Relaxed structures from a DFT study of these cases:
- atomic O on the Si/Ti-terminated TiSi(210) surface; axes b < c < a, 1.0 O atoms/nm²
- subsurface interstitial O under the Si/Ti-terminated TiSi(210) surface; axes b < c < a, 1.0 O atoms/nm²
- inward diffusion of O at the Si/Ti-terminated TiSi(210) surface; axes b < c < a, 1.0 O atoms/nm²
- outward diffusion of O at the Si/Ti-terminated TiSi(210) surface; axes b < c < a, 1.0 O atoms/nm²
- the transition state for diffusion of O into the Si/Ti-terminated TiSi(210) surface; axes b < c < a, 1.0 O atoms/nm²

They can include metastable forms, forms that only their symmetry keeps from distorting, and reference structures, such as a clean host or a free molecule. Many lattices were held, and may come from another functional. Learned potentials proposed many of the starting structures, and made any amorphous part.

A slab (1 O, 40 Si and 40 Ti atoms), relaxed in rev-vdW-DF2 with the first 24 atoms held:
81
Lattice="10.9641 0 0 -4.5495 8.8918 0 0 0 24" pbc="T T F"
Si 2.249 3.132 5.5
Si 7.063 4.437 5.5
Si -0.026 7.578 5.5
Si 4.788 8.883 5.5
Ti 0.701 1.08 5.642
Ti 4.493 4.382 5.642
Ti -1.574 5.526 5.642
Ti 2.218 8.828 5.642
Ti 3.853 1.25 6.136
Ti 8.75 2.393 6.136
Ti 1.578 5.696 6.136
Ti 6.475 6.839 6.136
Si 6.18 2.338 6.278
Si 0.03 3.644 6.278
Si 3.905 6.785 6.278
Si -2.245 8.089 6.278
Si -0.157 1.901 7.926
Si 4.657 3.206 7.926
Si -2.432 6.347 7.926
Si 2.382 7.652 7.926
Ti 2.087 3.151 8.068
Ti 6.984 4.295 8.068
Ti -0.188 7.597 8.068
Ti 4.709 8.741 8.068
Ti 1.443 0.028 8.576
Ti 6.351 1.151 8.572
Ti -0.832 4.474 8.577
Ti 4.076 5.597 8.57
Si 3.77 1.112 8.696
Si 8.592 2.407 8.7
Si 1.495 5.558 8.696
Si 6.317 6.852 8.698
Si 8.406 0.676 10.363
Si 2.26 1.977 10.366
Si 6.134 5.122 10.365
Si -0.014 6.423 10.368
Ti -0.316 1.918 10.504
Ti 4.585 3.065 10.489
Ti -2.591 6.37 10.497
Ti 2.31 7.51 10.492
Ti 7.747 3.237 10.977
Ti 1.682 4.389 10.968
Ti 5.471 7.69 10.97
Ti -0.596 8.833 10.972
Si 6.195 1.193 11.142
Si -0.886 4.321 11.143
Si 3.924 5.639 11.137
Si -3.167 8.775 11.146
Si -2.419 5.206 12.749
Si -0.135 0.773 12.79
Si 3.75 3.875 12.751
Si 1.472 8.326 12.755
Ti 8.246 0.724 12.958
Ti 2.199 1.816 12.953
Ti 5.965 5.153 12.957
Ti -0.085 6.266 12.962
Ti 5.341 1.994 13.444
Ti -0.741 3.164 13.44
Ti 3.066 6.439 13.43
Ti -3.004 7.588 13.435
Si 1.542 4.346 13.538
Si 5.368 7.595 13.524
Si -0.734 8.787 13.543
Si 7.629 3.151 13.556
Ti -2.51 5.115 15.25
Ti -0.282 0.674 15.35
Ti 3.622 3.906 15.261
Si 3.865 8.291 15.323
Ti 1.312 8.351 15.264
Si 1.341 2.744 15.397
Si -0.971 7.181 15.447
Si 6.191 3.905 15.453
Ti 2.95 0.839 15.686
Ti 7.93 1.889 15.73
Ti 0.702 5.298 15.694
Ti 5.61 6.351 15.669
Si 5.262 1.82 16.122
Si -0.898 3.389 16.142
Si 2.991 6.254 16.115
Si -3.218 7.67 16.108
O 9.653 1.82 16.748

A slab (1 O, 40 Si and 40 Ti atoms), relaxed in rev-vdW-DF2 with the first 24 atoms held:
81
Lattice="10.9641 0 0 -4.5495 8.8918 0 0 0 24" pbc="T T F"
Si 2.249 3.132 5.5
Si 7.063 4.437 5.5
Si -0.026 7.578 5.5
Si 4.788 8.883 5.5
Ti 0.701 1.08 5.642
Ti 4.493 4.382 5.642
Ti -1.574 5.526 5.642
Ti 2.218 8.828 5.642
Ti 3.853 1.25 6.136
Ti 8.75 2.393 6.136
Ti 1.578 5.696 6.136
Ti 6.475 6.839 6.136
Si 6.18 2.338 6.278
Si 0.03 3.644 6.278
Si 3.905 6.785 6.278
Si -2.245 8.089 6.278
Si -0.157 1.901 7.926
Si 4.657 3.206 7.926
Si -2.432 6.347 7.926
Si 2.382 7.652 7.926
Ti 2.087 3.151 8.068
Ti 6.984 4.295 8.068
Ti -0.188 7.597 8.068
Ti 4.709 8.741 8.068
Ti 1.443 0.03 8.575
Ti 6.349 1.152 8.578
Ti -0.833 4.476 8.574
Ti 4.075 5.597 8.573
Si 3.769 1.112 8.698
Si 8.589 2.408 8.698
Si 1.495 5.559 8.697
Si 6.317 6.852 8.694
Si 8.405 0.678 10.362
Si 2.263 1.979 10.368
Si 6.134 5.122 10.361
Si -0.014 6.425 10.367
Ti -0.315 1.92 10.491
Ti 4.587 3.064 10.499
Ti -2.589 6.368 10.494
Ti 2.308 7.514 10.503
Ti 7.744 3.238 10.973
Ti 1.68 4.391 10.972
Ti 5.474 7.69 10.959
Ti -0.591 8.834 10.974
Si -0.889 4.323 11.14
Si 3.923 5.64 11.139
Si -3.16 8.772 11.141
Si 6.196 1.188 11.152
Si -0.14 0.773 12.75
Si 3.74 3.883 12.761
Si -2.414 5.214 12.756
Si 1.475 8.326 12.791
Ti 8.238 0.713 12.955
Ti 2.195 1.825 12.962
Ti 5.964 5.153 12.957
Ti -0.084 6.267 12.956
Ti 5.34 2.004 13.441
Ti -0.738 3.155 13.44
Ti 3.06 6.445 13.427
Ti -3.007 7.601 13.436
Si 7.647 3.147 13.548
Si 1.532 4.353 13.538
Si 5.375 7.588 13.513
Si -0.732 8.793 13.542
Ti -0.181 0.641 15.255
Ti 3.593 3.978 15.279
Ti -2.464 5.098 15.264
Si 3.965 8.335 15.329
Ti 1.359 8.467 15.346
Si 1.31 2.756 15.448
Si 6.186 3.951 15.362
Si -0.939 7.2 15.449
Ti 2.871 0.808 15.663
Ti 7.838 1.866 15.737
Ti 0.671 5.282 15.688
Ti 5.599 6.357 15.688
Si 5.049 1.932 16.121
Si -0.937 3.198 16.109
Si 2.971 6.321 16.105
Si -3.209 7.623 16.106
O 6.395 1.1 16.818

A slab (1 O, 40 Si and 40 Ti atoms), relaxed in rev-vdW-DF2 with the first 24 atoms held:
81
Lattice="10.9641 0 0 -4.5495 8.8918 0 0 0 24" pbc="T T F"
Si 2.249 3.132 5.5
Si 7.063 4.437 5.5
Si -0.026 7.578 5.5
Si 4.788 8.883 5.5
Ti 0.701 1.08 5.642
Ti 4.493 4.382 5.642
Ti -1.574 5.526 5.642
Ti 2.218 8.828 5.642
Ti 3.853 1.25 6.136
Ti 8.75 2.393 6.136
Ti 1.578 5.696 6.136
Ti 6.475 6.839 6.136
Si 6.18 2.338 6.278
Si 0.03 3.644 6.278
Si 3.905 6.785 6.278
Si -2.245 8.089 6.278
Si -0.157 1.901 7.926
Si 4.657 3.206 7.926
Si -2.432 6.347 7.926
Si 2.382 7.652 7.926
Ti 2.087 3.151 8.068
Ti 6.984 4.295 8.068
Ti -0.188 7.597 8.068
Ti 4.709 8.741 8.068
Ti 1.444 0.029 8.572
Ti 6.351 1.151 8.58
Ti -0.833 4.476 8.576
Ti 4.075 5.598 8.573
Si 3.772 1.11 8.696
Si 8.591 2.405 8.702
Si 1.494 5.561 8.695
Si 6.317 6.852 8.691
Si 8.409 0.678 10.379
Si 2.264 1.978 10.362
Si 6.133 5.122 10.356
Si -0.012 6.424 10.369
Ti -0.312 1.919 10.492
Ti 4.59 3.061 10.486
Ti -2.588 6.363 10.495
Ti 2.306 7.516 10.508
Ti 7.744 3.24 10.975
Ti 1.678 4.391 10.963
Ti 5.48 7.688 10.956
Ti -0.587 8.835 10.975
Si -0.89 4.323 11.141
Si 3.923 5.648 11.142
Si -3.156 8.769 11.137
Si 6.202 1.19 11.162
Si -0.147 0.763 12.745
Si 3.737 3.875 12.727
Si -2.417 5.206 12.761
Si 1.468 8.332 12.805
Ti 2.18 1.82 12.948
Ti 5.966 5.132 12.94
Ti 8.242 0.685 13.004
Ti -0.086 6.267 12.96
Ti 5.329 2.005 13.446
Ti -0.741 3.152 13.432
Ti -2.997 7.599 13.437
Si 1.534 4.348 13.527
Ti 3.07 6.454 13.464
Si 5.382 7.57 13.504
Si -0.736 8.802 13.545
Si 7.642 3.138 13.554
Ti -0.171 0.612 15.24
Ti 3.593 3.894 15.214
Ti -2.469 5.093 15.271
Si 1.295 2.731 15.42
Si 6.193 3.932 15.428
Ti 1.336 8.436 15.387
Si -0.949 7.181 15.458
Si 4.009 8.302 15.477
Ti 2.914 0.827 15.668
Ti 7.825 1.871 15.739
Ti 0.677 5.271 15.68
Ti 5.605 6.352 15.667
Si 5.103 1.96 16.073
Si -0.942 3.183 16.104
Si 3.017 6.174 16.094
Si -3.192 7.618 16.112
O 7.383 0.159 16.581

A slab (1 O, 40 Si and 40 Ti atoms), relaxed in rev-vdW-DF2 with the first 24 atoms held:
81
Lattice="10.9641 0 0 -4.5495 8.8918 0 0 0 24" pbc="T T F"
Si 2.249 3.132 5.5
Si 7.063 4.437 5.5
Si -0.026 7.578 5.5
Si 4.788 8.883 5.5
Ti 0.701 1.08 5.642
Ti 4.493 4.382 5.642
Ti -1.574 5.526 5.642
Ti 2.218 8.828 5.642
Ti 3.853 1.25 6.136
Ti 8.75 2.393 6.136
Ti 1.578 5.696 6.136
Ti 6.475 6.839 6.136
Si 6.18 2.338 6.278
Si 0.03 3.644 6.278
Si 3.905 6.785 6.278
Si -2.245 8.089 6.278
Si -0.157 1.901 7.926
Si 4.657 3.206 7.926
Si -2.432 6.347 7.926
Si 2.382 7.652 7.926
Ti 2.087 3.151 8.068
Ti 6.984 4.295 8.068
Ti -0.188 7.597 8.068
Ti 4.709 8.741 8.068
Ti 1.441 0.025 8.564
Ti 6.348 1.154 8.587
Ti -0.831 4.473 8.584
Ti 4.078 5.596 8.565
Si 3.771 1.108 8.69
Si 8.591 2.407 8.705
Si 1.494 5.559 8.7
Si 6.316 6.85 8.701
Si 2.258 1.965 10.334
Si 8.402 0.683 10.375
Si 6.129 5.124 10.375
Si -0.017 6.42 10.373
Ti -0.316 1.917 10.496
Ti 4.576 3.067 10.492
Ti -2.591 6.35 10.495
Ti 2.295 7.529 10.484
Ti 7.746 3.244 10.99
Ti 1.679 4.38 10.979
Ti 5.47 7.692 10.98
Ti -0.597 8.84 10.971
Si 3.912 5.687 11.112
Si -3.173 8.751 11.123
Si 6.189 1.208 11.177
Si -0.89 4.312 11.156
Si 3.725 3.999 12.685
Si -0.145 0.761 12.759
Si -2.414 5.214 12.775
Si 1.504 8.303 12.758
Ti 2.197 1.751 12.883
Ti 8.24 0.716 12.979
Ti 5.96 5.162 12.99
Ti -0.061 6.231 12.967
Ti -3.012 7.615 13.442
Ti 5.283 1.981 13.545
Ti -0.728 3.14 13.463
Ti 3.07 6.436 13.465
Si -0.698 8.634 13.519
Si 7.627 3.155 13.566
Si 1.528 4.327 13.564
Si 5.365 7.601 13.554
O 3.445 2.29 14.336
Ti -0.164 0.665 15.282
Ti -2.466 5.105 15.293
Ti 1.356 8.38 15.28
Ti 3.672 3.978 15.36
Si 3.954 8.387 15.445
Si 6.228 3.918 15.512
Si -0.914 7.167 15.5
Ti 3.079 0.88 15.641
Ti 7.904 1.908 15.713
Si 1.255 2.776 15.718
Ti 0.729 5.279 15.704
Ti 5.639 6.369 15.701
Si 2.995 6.341 16.146
Si -3.161 7.659 16.093
Si -0.951 3.226 16.177
Si 5.411 1.808 16.357

A slab (1 O, 40 Si and 40 Ti atoms), relaxed in rev-vdW-DF2 with the first 24 atoms held:
81
Lattice="10.9641 0 0 -4.5495 8.8918 0 0 0 24" pbc="T T F"
Si 2.249 3.132 5.5
Si 7.063 4.437 5.5
Si -0.026 7.578 5.5
Si 4.788 8.883 5.5
Ti 0.701 1.08 5.642
Ti 4.493 4.382 5.642
Ti -1.574 5.526 5.642
Ti 2.218 8.828 5.642
Ti 3.853 1.25 6.136
Ti 8.75 2.393 6.136
Ti 1.578 5.696 6.136
Ti 6.475 6.839 6.136
Si 6.18 2.338 6.278
Si 0.03 3.644 6.278
Si 3.905 6.785 6.278
Si -2.245 8.089 6.278
Si -0.157 1.901 7.926
Si 4.657 3.206 7.926
Si -2.432 6.347 7.926
Si 2.382 7.652 7.926
Ti 2.087 3.151 8.068
Ti 6.984 4.295 8.068
Ti -0.188 7.597 8.068
Ti 4.709 8.741 8.068
Ti 1.444 0.03 8.579
Ti 6.347 1.15 8.574
Ti -0.835 4.475 8.566
Ti 4.074 5.597 8.571
Si 3.771 1.111 8.704
Si 8.591 2.404 8.698
Si 1.494 5.557 8.69
Si 6.315 6.853 8.699
Si 8.411 0.672 10.366
Si 2.267 1.98 10.375
Si 6.13 5.122 10.369
Si -0.017 6.429 10.353
Ti -0.308 1.921 10.496
Ti 4.584 3.063 10.502
Ti -2.594 6.372 10.494
Ti 2.311 7.506 10.491
Ti 7.742 3.237 10.968
Ti 1.678 4.392 10.965
Ti 5.481 7.69 10.98
Ti -0.596 8.834 10.994
Si 6.196 1.189 11.144
Si -0.894 4.328 11.119
Si 3.925 5.637 11.143
Si -3.157 8.777 11.153
Si -2.432 5.191 12.744
Si -0.147 0.775 12.772
Si 3.724 3.876 12.774
Si 1.472 8.317 12.754
Ti -0.105 6.274 12.926
Ti 8.239 0.7 12.957
Ti 5.949 5.143 12.966
Ti 2.185 1.804 13.052
Ti 5.337 1.97 13.443
Ti -0.79 3.167 13.385
Ti 3.073 6.445 13.433
Ti -2.991 7.567 13.425
Si 7.609 3.133 13.535
Si 1.491 4.35 13.524
Si 5.386 7.591 13.55
Si -0.721 8.764 13.595
O 1.923 2.035 15.057
Ti -0.002 0.717 15.284
Ti 3.445 3.756 15.28
Ti -2.484 5.029 15.257
Ti 1.389 8.294 15.264
Si 6.132 3.867 15.414
Si -0.894 7.058 15.432
Si 4.004 8.367 15.44
Ti 7.881 1.892 15.679
Ti 0.745 5.179 15.721
Ti 5.651 6.325 15.684
Ti 3.033 0.687 15.855
Si -0.896 3.156 16.048
Si 5.306 1.752 16.13
Si 3.041 6.254 16.077
Si -3.141 7.565 16.114
Si 1.384 2.735 16.655

A slab (1 O, 40 Si and 40 Ti atoms), relaxed in rev-vdW-DF2 with the first 24 atoms held:
81
Lattice="10.9641 0 0 -4.5495 8.8918 0 0 0 24" pbc="T T F"
Si 2.249 3.132 5.5
Si 7.063 4.437 5.5
Si -0.026 7.578 5.5
Si 4.788 8.883 5.5
Ti 0.701 1.08 5.642
Ti 4.493 4.382 5.642
Ti -1.574 5.526 5.642
Ti 2.218 8.828 5.642
Ti 3.853 1.25 6.136
Ti 8.75 2.393 6.136
Ti 1.578 5.696 6.136
Ti 6.475 6.839 6.136
Si 6.18 2.338 6.278
Si 0.03 3.644 6.278
Si 3.905 6.785 6.278
Si -2.245 8.089 6.278
Si -0.157 1.901 7.926
Si 4.657 3.206 7.926
Si -2.432 6.347 7.926
Si 2.382 7.652 7.926
Ti 2.087 3.151 8.068
Ti 6.984 4.295 8.068
Ti -0.188 7.597 8.068
Ti 4.709 8.741 8.068
Ti 1.443 0.033 8.578
Ti 6.348 1.149 8.581
Ti -0.832 4.478 8.578
Ti 4.072 5.596 8.579
Si 3.772 1.113 8.709
Si 8.589 2.404 8.69
Si 1.498 5.553 8.706
Si 6.311 6.856 8.689
Si 8.408 0.678 10.365
Si 2.267 1.99 10.382
Si 6.127 5.133 10.358
Si -0.012 6.423 10.368
Ti -0.314 1.92 10.495
Ti 4.599 3.066 10.493
Ti -2.59 6.393 10.452
Ti 2.31 7.512 10.504
Ti 7.73 3.234 10.948
Ti 1.67 4.392 11.014
Ti 5.478 7.695 10.972
Ti -0.593 8.833 11.004
Si -0.902 4.322 11.141
Si -3.152 8.775 11.145
Si 6.199 1.185 11.153
Si 3.922 5.642 11.153
Si -2.528 5.247 12.646
Si -0.12 0.768 12.759
Si 3.814 3.855 12.763
Si 1.487 8.316 12.782
Ti 8.256 0.717 12.961
Ti 2.222 1.808 12.991
Ti 5.952 5.177 12.962
Ti -0.105 6.25 12.981
Ti -2.975 7.611 13.449
Ti 5.383 1.995 13.465
Ti -0.731 3.163 13.451
Si 7.666 3.169 13.524
Ti 3.089 6.453 13.473
Si 5.387 7.613 13.543
Si 1.709 4.297 13.581
Si -0.698 8.789 13.606
O -0.51 4.897 14.396
Ti -2.329 5.127 15.218
Ti -0.154 0.671 15.27
Ti 3.676 3.933 15.299
Ti 1.393 8.381 15.305
Si 6.269 3.938 15.424
Si 3.97 8.392 15.441
Si 1.378 2.746 15.538
Ti 3.009 0.884 15.735
Ti 7.961 1.943 15.675
Ti 5.661 6.378 15.682
Si -0.895 7.323 15.712
Ti 0.756 5.337 15.778
Si 5.331 1.863 16.131
Si 3.075 6.315 16.145
Si -3.167 7.677 16.137
Si -0.834 3.056 16.349

A slab (1 O, 40 Si and 40 Ti atoms), relaxed in rev-vdW-DF2 with the first 24 atoms held:
81
Lattice="10.9641 0 0 -4.5495 8.8918 0 0 0 24" pbc="T T F"
Si 2.249 3.132 5.5
Si 7.063 4.437 5.5
Si -0.026 7.578 5.5
Si 4.788 8.883 5.5
Ti 0.701 1.08 5.642
Ti 4.493 4.382 5.642
Ti -1.574 5.526 5.642
Ti 2.218 8.828 5.642
Ti 3.853 1.25 6.136
Ti 8.75 2.393 6.136
Ti 1.578 5.696 6.136
Ti 6.475 6.839 6.136
Si 6.18 2.338 6.278
Si 0.03 3.644 6.278
Si 3.905 6.785 6.278
Si -2.245 8.089 6.278
Si -0.157 1.901 7.926
Si 4.657 3.206 7.926
Si -2.432 6.347 7.926
Si 2.382 7.652 7.926
Ti 2.087 3.151 8.068
Ti 6.984 4.295 8.068
Ti -0.188 7.597 8.068
Ti 4.709 8.741 8.068
Ti 1.437 0.028 8.578
Ti 6.351 1.157 8.584
Ti -0.833 4.483 8.581
Ti 4.068 5.595 8.571
Si 3.77 1.112 8.701
Si 8.59 2.414 8.701
Si 1.494 5.558 8.701
Si 6.316 6.847 8.689
Si 6.114 5.093 10.323
Si 8.389 0.693 10.369
Si 2.258 1.981 10.375
Si -0.005 6.429 10.379
Ti -0.322 1.905 10.51
Ti 4.577 3.054 10.506
Ti -2.56 6.355 10.458
Ti 2.306 7.516 10.502
Ti 5.429 7.673 10.928
Ti 7.751 3.254 10.99
Ti 1.679 4.387 10.984
Ti -0.585 8.837 10.989
Si -0.874 4.314 11.141
Si 6.193 1.199 11.161
Si 3.899 5.626 11.158
Si -3.144 8.805 11.152
O 6.363 7.055 12.587
Si -0.164 0.875 12.816
Si 3.713 3.867 12.771
Si -2.378 5.183 12.771
Si 1.486 8.325 12.786
Ti 8.241 0.712 12.986
Ti 2.186 1.802 12.989
Ti 5.931 5.137 12.98
Ti -0.081 6.274 12.981
Ti 5.329 2.003 13.459
Ti -0.756 3.204 13.474
Ti 3.028 6.422 13.489
Ti -2.954 7.591 13.549
Si 7.626 3.152 13.572
Si 1.528 4.332 13.563
Si -0.705 8.797 13.57
Si 5.215 7.686 13.754
Ti -0.217 0.619 15.313
Ti 3.586 3.913 15.285
Ti -2.491 5.106 15.29
Ti 1.317 8.375 15.312
Si 1.297 2.725 15.47
Si 6.169 3.942 15.463
Si -0.949 7.175 15.503
Ti 2.939 0.828 15.711
Ti 7.856 1.941 15.734
Ti 0.665 5.265 15.708
Si 3.874 8.407 15.698
Ti 5.563 6.364 15.825
Si 5.231 1.853 16.128
Si -0.939 3.207 16.139
Si 2.951 6.272 16.165
Si -3.2 7.634 16.188

A slab (1 O, 40 Si and 40 Ti atoms), relaxed in rev-vdW-DF2 with the first 24 atoms held:
81
Lattice="10.9641 0 0 -4.5495 8.8918 0 0 0 24" pbc="T T F"
Si 2.249 3.132 5.5
Si 7.063 4.437 5.5
Si -0.026 7.578 5.5
Si 4.788 8.883 5.5
Ti 0.701 1.08 5.642
Ti 4.493 4.382 5.642
Ti -1.574 5.526 5.642
Ti 2.218 8.828 5.642
Ti 3.853 1.25 6.136
Ti 8.75 2.393 6.136
Ti 1.578 5.696 6.136
Ti 6.475 6.839 6.136
Si 6.18 2.338 6.278
Si 0.03 3.644 6.278
Si 3.905 6.785 6.278
Si -2.245 8.089 6.278
Si -0.157 1.901 7.926
Si 4.657 3.206 7.926
Si -2.432 6.347 7.926
Si 2.382 7.652 7.926
Ti 2.087 3.151 8.068
Ti 6.984 4.295 8.068
Ti -0.188 7.597 8.068
Ti 4.709 8.741 8.068
Ti 1.442 0.033 8.582
Ti 6.333 1.144 8.551
Ti -0.838 4.472 8.603
Ti 4.082 5.6 8.583
Si 3.762 1.117 8.701
Si 8.583 2.403 8.697
Si 1.497 5.557 8.701
Si 6.319 6.861 8.706
Si 8.361 0.59 10.274
Si 2.248 1.994 10.376
Si 6.14 5.137 10.373
Si 0.008 6.492 10.365
Ti 4.58 3.077 10.499
Ti -2.576 6.364 10.51
Ti 2.312 7.491 10.502
Ti -0.365 1.924 10.561
Ti 7.749 3.223 10.957
Ti 1.713 4.412 11.001
Ti 5.5 7.722 10.998
Ti -0.563 8.873 10.993
Si 6.212 1.215 11.137
Si -3.107 8.759 11.146
Si -0.821 4.484 11.158
Si 3.947 5.662 11.16
O 9.252 2.494 12.059
Si 0.012 0.682 12.825
Si 3.803 3.901 12.786
Si -2.381 5.278 12.805
Si 1.528 8.368 12.769
Ti 8.328 0.813 12.922
Ti 2.242 1.855 12.98
Ti 6 5.196 12.985
Ti -0.035 6.292 12.988
Ti 5.398 2.033 13.457
Ti 3.107 6.48 13.452
Ti -2.95 7.618 13.478
Ti -0.632 3.148 13.575
Si 1.614 4.372 13.581
Si 5.4 7.612 13.584
Si -0.682 8.824 13.564
Si 7.581 3.299 13.703
Ti -0.149 0.696 15.308
Ti 3.669 3.966 15.306
Ti -2.398 5.129 15.321
Ti 1.396 8.42 15.274
Si 1.402 2.768 15.527
Si -0.886 7.224 15.484
Si 3.969 8.418 15.456
Si 6.243 3.994 15.583
Ti 3.035 0.869 15.715
Ti 7.966 1.957 15.722
Ti 0.741 5.311 15.717
Ti 5.661 6.421 15.739
Si 5.326 1.881 16.14
Si 3.031 6.339 16.128
Si -3.129 7.691 16.143
Si -0.848 3.237 16.221

A slab (1 O, 40 Si and 40 Ti atoms), relaxed in rev-vdW-DF2 with the first 24 atoms held:
81
Lattice="10.9641 0 0 -4.5495 8.8918 0 0 0 24" pbc="T T F"
Si 2.249 3.132 5.5
Si 7.063 4.437 5.5
Si -0.026 7.578 5.5
Si 4.788 8.883 5.5
Ti 0.701 1.08 5.642
Ti 4.493 4.382 5.642
Ti -1.574 5.526 5.642
Ti 2.218 8.828 5.642
Ti 3.853 1.25 6.136
Ti 8.75 2.393 6.136
Ti 1.578 5.696 6.136
Ti 6.475 6.839 6.136
Si 6.18 2.338 6.278
Si 0.03 3.644 6.278
Si 3.905 6.785 6.278
Si -2.245 8.089 6.278
Si -0.157 1.901 7.926
Si 4.657 3.206 7.926
Si -2.432 6.347 7.926
Si 2.382 7.652 7.926
Ti 2.087 3.151 8.068
Ti 6.984 4.295 8.068
Ti -0.188 7.597 8.068
Ti 4.709 8.741 8.068
Ti 1.444 0.029 8.578
Ti 6.35 1.152 8.573
Ti -0.829 4.473 8.572
Ti 4.079 5.599 8.582
Si 3.777 1.111 8.699
Si 8.587 2.405 8.697
Si 1.499 5.555 8.706
Si 6.32 6.853 8.7
Si 2.261 1.958 10.342
Si 8.396 0.67 10.365
Si 6.147 5.122 10.371
Si -0.006 6.423 10.377
Ti -0.342 1.886 10.46
Ti 4.57 3.075 10.513
Ti -2.584 6.362 10.497
Ti 2.314 7.505 10.497
Ti 7.752 3.235 10.983
Ti 1.713 4.387 11.009
Ti 5.484 7.693 10.98
Ti -0.593 8.833 10.985
Si 6.19 1.203 11.145
Si -0.913 4.337 11.128
Si 3.944 5.65 11.147
Si -3.154 8.762 11.14
O 1.096 3.417 12.75
Si -0.136 0.75 12.757
Si 3.849 3.934 12.817
Si -2.392 5.218 12.777
Si 1.489 8.339 12.76
Ti 8.246 0.733 12.969
Ti 2.242 1.802 12.953
Ti 6.008 5.198 12.975
Ti -0.102 6.326 12.982
Ti 3.138 6.519 13.411
Ti -2.983 7.615 13.445
Ti 5.352 1.992 13.456
Ti -0.768 3.139 13.511
Si 7.618 3.171 13.558
Si 5.403 7.623 13.567
Si -0.704 8.794 13.568
Si 1.659 4.598 13.831
Ti -0.186 0.679 15.29
Ti 3.629 3.903 15.333
Ti -2.466 5.098 15.289
Ti 1.352 8.375 15.275
Si 3.935 8.38 15.444
Si 6.211 3.931 15.481
Si -0.955 7.203 15.471
Ti 2.956 0.859 15.685
Ti 7.894 1.918 15.699
Si 1.345 2.755 15.737
Ti 5.614 6.368 15.701
Ti 0.616 5.293 15.871
Si 5.273 1.837 16.12
Si 2.968 6.292 16.103
Si -3.199 7.662 16.11
Si -0.943 3.205 16.182

A slab (1 O, 40 Si and 40 Ti atoms), relaxed in rev-vdW-DF2 with the first 24 atoms held:
81
Lattice="10.9641 0 0 -4.5495 8.8918 0 0 0 24" pbc="T T F"
Si 2.249 3.132 5.5
Si 7.063 4.437 5.5
Si -0.026 7.578 5.5
Si 4.788 8.883 5.5
Ti 0.701 1.08 5.642
Ti 4.493 4.382 5.642
Ti -1.574 5.526 5.642
Ti 2.218 8.828 5.642
Ti 3.853 1.25 6.136
Ti 8.75 2.393 6.136
Ti 1.578 5.696 6.136
Ti 6.475 6.839 6.136
Si 6.18 2.338 6.278
Si 0.03 3.644 6.278
Si 3.905 6.785 6.278
Si -2.245 8.089 6.278
Si -0.157 1.901 7.926
Si 4.657 3.206 7.926
Si -2.432 6.347 7.926
Si 2.382 7.652 7.926
Ti 2.087 3.151 8.068
Ti 6.984 4.295 8.068
Ti -0.188 7.597 8.068
Ti 4.709 8.741 8.068
Ti 1.444 0.033 8.578
Ti 6.348 1.151 8.579
Ti -0.83 4.479 8.579
Ti 4.074 5.595 8.581
Si 3.774 1.108 8.707
Si 8.586 2.411 8.689
Si 1.498 5.559 8.709
Si 6.316 6.85 8.691
Si 8.404 0.688 10.358
Si 2.265 1.978 10.369
Si 6.135 5.125 10.365
Si -0.007 6.438 10.383
Ti -0.313 1.949 10.453
Ti 4.586 3.067 10.503
Ti -2.587 6.367 10.494
Ti 2.327 7.512 10.493
Ti 5.457 7.681 10.949
Ti 7.756 3.25 10.973
Ti 1.685 4.39 11.003
Ti -0.603 8.838 11.016
Si -0.875 4.331 11.146
Si -3.175 8.77 11.141
Si 6.198 1.198 11.152
Si 3.926 5.632 11.154
Si -0.248 0.802 12.647
Si 3.765 3.872 12.782
Si -2.391 5.215 12.759
Si 1.544 8.304 12.762
Ti 8.231 0.734 12.961
Ti 2.169 1.806 12.986
Ti 5.984 5.165 12.962
Ti -0.051 6.259 12.993
Ti -3.006 7.609 13.446
Ti 5.369 2.009 13.475
Ti -0.694 3.168 13.451
Si 7.667 3.168 13.544
Ti 3.113 6.443 13.466
Si 5.394 7.617 13.525
Si 1.58 4.348 13.605
Si -0.563 8.744 13.583
O 1.782 0.443 14.399
Ti -0.045 0.681 15.214
Ti 3.671 3.937 15.304
Ti -2.424 5.123 15.271
Ti 1.404 8.385 15.297
Si 6.25 3.95 15.44
Si 4 8.389 15.426
Si -0.888 7.194 15.544
Ti 7.941 1.936 15.685
Si 1.38 2.878 15.7
Ti 0.741 5.332 15.738
Ti 5.693 6.393 15.677
Ti 3.037 0.9 15.785
Si 5.357 1.874 16.147
Si -0.888 3.237 16.139
Si 3.063 6.313 16.132
Si -3.102 7.507 16.35
